r²SCAN-L predicts that Ga2Al2P3As (C2, no. 5) has a computed largest energy gap near the Fermi level of 1.682 eV and a computed E_gap (HOMO-LUMO) of 1.682 eV.
MACE-MPA-0 (machine-learned potential) gives the (100) surface of Rh6CoPt2 (C2/m) (16.2 Å film) a surface energy of 2.48 J m-2.
hybrid DFT (HSE06) gives the point defect Cu_i[0] in RbAuC2 (P4/mmm, no. 123) (32-atom cell) a computed largest energy gap near the Fermi level of 2.438 eV and a computed E_gap (HOMO-LUMO) of 0.000 eV.
DFT (LDA) gives the point defect V_Te[0] (6-fold site) in a sheet of Te2Se (48-atom cell) (remark: doubtful: the cells may differ in a second way, such as a distortion that only some of them made, so their differences needn't come from the stated change) a conduction band minimum below the vacuum level of 5.03 eV.
DFT (PBEsol) gives the point defect V_Ru[0] in TbRuGa3 (Pm-3m, no. 221) (30-atom cell) a mean outward displacement of first-shell atoms from the defect site of -0.015 Å and a maximum change in position of a host atom of 0.042 Å.
DFT (PBEsol) gives a neutral Pt vacancy (site 1 of 5) in NbPt12Al3 (P4/mmm) (32-atom cell, from the pure elements) an E_f of 2.10 eV.
PET-OMAD-S (machine-learned potential) predicts that Pb10TeSSe8 (P-1, no. 2) has a bulk modulus of 47 GPa.
BLYP gives the point defect Ir_Sr in cubic perovskite strontium titanate (1 in 8) (remark: doubtful: the cell's symmetry or starting geometry may have kept it from a lower structure) a net spin magnetisation per cell of 3 μ_B and a maximum site-projected spin moment of 2.312 μ_B.